compound	symmetry	system	theory	remark	surface energy [J/m2]
RhNbBaAs2	I-4m2	(100)-oriented surface, film 8.2 angstroms in thickness	r²SCAN+SOC	doubtful: it includes the strain energy of another functional's geometry	1.2
ScCa2O3	Immm	(001)-oriented surface, film 14.8 angstroms in thickness	HSE03	doubtful: it includes the strain energy of another functional's geometry	0.5
Sn4AuIr	P4/mmm	(101)-oriented surface, film 11.3 angstroms in thickness	PBEsol	-	0.6
TiMnSb	Pnma	(001) surface, 11.7 Å film	r²SCAN	doubtful	1.4